ωB97M-V/SMD//B3LYP-D4 with no outer waters predicts that the aqueous conversion of [Co(C4H4O6)(H2O)4]⁺ (octahedral, singlet, ligand bound by 1 alcohol O and 1 carboxyl O, protonated at alcohol O and carboxyl O) to [Co(C4H4O6)(H2O)3]⁺ (octahedral, singlet, ligand bound by 1 alcohol OH and 2 carboxyl O, protonated at alcohol O and coordinated alcohol O) (balanced by liquid water; ligand, in any protonation state: L-tartrate) (remark: not checked against measurements) has a standard Gibbs energy change at 25 °C of 13.5 kJ mol⁻¹.

r2SCAN-D4/SMD//B3LYP-D4 with no outer waters predicts that the aqueous conversion of [WOF(OH)2(H2O)2] (distorted octahedral, doublet) to [WOF(OH)2(H2O)] (trigonal bipyramidal, doublet) (reaction balanced with liquid water) (remark: not checked against measurements) has a standard Gibbs energy change at 25 °C of 10.8 kJ mol⁻¹.